Computed values

formula & system & functional & remark & result \\
\hline
bare Ru(0001) & reaction Hf(OtBu)4 → C16H35HfO4* + H* (by C-H scission; Hf(OtBu)4 = tetrakis(tert-butoxo)hafnium) at a full inhibitor layer of butanal (bound by butanal → C4H7O* + ½ H2; 3.8 per nm²), 1.57 nm² cell & rev-vdW-DF2//r²SCAN+rVV10 & not checked against measurements; the inhibitors move aside, over an unknown barrier & apparent activation energy relative to the separated reactants 1.00 eV; E$_{TS}$ − E$_{IS}$, with the adsorbed state as initial state (IS) 1.92 eV; E$_{TS}$(inhibited) − E$_{TS}$(uninhibited), each at its best site 2.55 eV; ΔE$_{r}$ for forming the adsorbed products from the non-interacting reactants 0.94 eV \\
non-crystalline SiO$_{2}$ with 4.1 surface OH groups per square nanometer & reaction O-H* + HfCp2Me2 → O-Hf(C5H5)2Me* + CH4 (HfCp2Me2 = bis(cyclopentadienyl)dimethylhafnium) at a full inhibitor layer of acetic acid (bound by AcOH + OH* → C2H3O2* + H2O; 3.4 per nm²), surface cell area 1.45 nm² & ωB97M-V//r²SCAN+rVV10 & not checked against measurements; one patch of a glass that a learned potential made; the slab has a lower form & apparent activation energy relative to the separated reactants 0.86 eV; E$_{TS}$ − E$_{IS}$, with the adsorbed state as initial state (IS) 1.76 eV; E$_{TS}$(inhibited) − E$_{TS}$(uninhibited), each at its best site 1.52 eV \\
non-crystalline Al$_{2}$O$_{3}$ with 7.2 surface OH groups per square nanometer & reaction MoCl5 → MoCl4* + Cl* at a full inhibitor layer of methanethiol (bound by MeSH + OH* → CH3S* + H2O; 4.5 per nm²), surface cell area 1.11 nm² & optB88-vdW//r²SCAN+rVV10 & not checked against measurements; from a constrained structure, not a true saddle; one patch of a glass that a learned potential made; the slab has a lower form & apparent activation energy relative to the separated reactants 0.50 eV; E$_{TS}$ − E$_{IS}$, with the adsorbed state as initial state (IS) 2.13 eV; E$_{TS}$(inhibited) − E$_{TS}$(uninhibited), each at its best site 2.08 eV \\
non-crystalline HfO$_{2}$ with 6.7 surface OH groups per square nanometer & reaction HfCl4 → HfCl3* + Cl* at a full inhibitor layer of 2,2,6,6-tetramethyl-3,5-heptanedione (enol) (bound by Hthd + OH* → C11H19O2* + H2O; 1.7 per nm²), less one molecule per cell,, surface cell area 1.19 nm² & ωB97M-V//r²SCAN+rVV10 & not checked against measurements; one patch of a glass that a learned potential made & apparent activation energy relative to the separated reactants -2.58 eV; E$_{TS}$ − E$_{IS}$, with the adsorbed state as initial state (IS) 0.38 eV; E$_{TS}$(inhibited) − E$_{TS}$(uninhibited), each at its best site -0.03 eV; ΔE$_{r}$ for forming the adsorbed products from the non-interacting reactants -3.16 eV \\
bare (110) face of tungsten & reaction Si(nBu)(OH)3 → C4H11O3Si* + H* (by C-H scission; Si(nBu)(OH)3 = butyltrihydroxysilane), surface cell area 1.13 nm² & r²SCAN+rVV10 & this method missed its lab check on barriers; crowded by its periodic images & apparent activation energy relative to the separated reactants -1.36 eV \\
amorphous phase of AlN & reaction Al-N + NH3 → Al-NH2 + H-N of one molecule with one Al-N bond, one Al–N bond (2.06 Å, chosen for a low saddle-point energy), Al under attack 5-fold coordinated by N, leaving N 4-fold by Al at 99°, 116° and 137° to the bond & r²SCAN+rVV10 & barely checked against measurements; a learned potential made the glass; other bonds change too; probably about 0.2 eV too low, to judge by coupled cluster on molecules; the search is unsure in glasses with a metal & energy of the transition state with respect to the separated reactants (free molecule and glass) 0.62 eV \\
amorphous Si3N4 with 4.3 NH2 and 4.3 NH per nm² & reaction [C2H3O2]* + Ru(tmm)(CO)3 → [C2H3O2]Ru(tmm)(CO)2* + CO (Ru(tmm)(CO)3 = tricarbonyl(trimethylenemethane)ruthenium) at a full inhibitor layer of acetic acid (bound by AcOH + NH2* → C2H3O2* + NH3; 4.3 per nm²), less one molecule per cell,, 1.16 nm² cell & rev-vdW-DF2//r²SCAN+rVV10 & not checked against measurements; an unconfirmed saddle; its edge-sharing tetrahedra may be unusually reactive; one patch of a glass that a learned potential made; the slab has a lower form & apparent activation energy relative to the separated reactants 1.15 eV; E$_{TS}$ − E$_{IS}$, with the adsorbed state as initial state (IS) 1.69 eV \\
bare (111) face of copper & reaction Ru(tmm)(CO)3 → Ru(tmm)(CO)2* + CO* (Ru(tmm)(CO)3 = tricarbonyl(trimethylenemethane)ruthenium) at a full inhibitor layer of benzenethiol (bound by PhSH → C6H5S* + ½ H2; 5.4 per nm²), surface cell area 1.48 nm² & rev-vdW-DF2//r²SCAN+rVV10 & not checked against measurements; a surface atom is drawn up, over an unknown barrier; from a constrained structure, not a true saddle & apparent activation energy relative to the separated reactants 2.57 eV; E$_{TS}$ − E$_{IS}$, with the adsorbed state as initial state (IS) 2.94 eV; E$_{TS}$(inhibited) − E$_{TS}$(uninhibited), each at its best site 2.64 eV \\
non-crystalline TiO$_{2}$ with 4.1 surface OH groups per square nanometer & reaction O-H* + TiCl4 → O-TiCl3* + HCl at a full inhibitor layer of aniline (bound by aniline + OH* → C6H6N* + H2O; 2.7 per nm²), less one molecule per cell,, surface cell area 1.46 nm² & optB88-vdW//r²SCAN+rVV10 & not checked against measurements; one patch of a glass that a learned potential made & apparent activation energy relative to the separated reactants -1.02 eV; E$_{TS}$ − E$_{IS}$, with the adsorbed state as initial state (IS) 0.95 eV; E$_{TS}$(inhibited) − E$_{TS}$(uninhibited), each at its best site -0.02 eV; ΔE$_{r}$ for forming the adsorbed products from the non-interacting reactants -1.27 eV; reaction energy from the separated reactants to the separated products -0.86 eV \\
amorphous phase of Al$_{3}$O$_{3}$N & reaction Al-N + H2O → Al-OH + H-N of one molecule with one Al-N bond, minimum from a search over such bonds & rev-vdW-DF2 on r²SCAN+rVV10 geometries & barely checked against measurements; a learned potential made the glass; probably about 0.2 eV too low, to judge by coupled cluster on molecules; the search is unsure in glasses with a metal; the molecule may have easier ways to react & energy of the transition state with respect to the separated reactants (free molecule and glass) 0.45 eV \\